| Compound | Space group | Theory | Remark | Maximum zone-center phonon frequency (no LO-TO splitting) [cm^-1] |
|---|---|---|---|---|
| Sr3AlO | Pm-3m | PBEsol | without LO-TO splitting | 233 |